Simulation summary

1. TiSi3O8 (P-6m2), P-6m2 ordering, 30% unlike pairs: rigid-ion Morse (force field) relative energy vs. the P3m1 ordering with 50% heteroatomic pairs -1.841 meV per atom